Computed values

double perovskite Ca₂MgO₆Te | r2SCAN meta-GGA | volume: 12 Å³/atom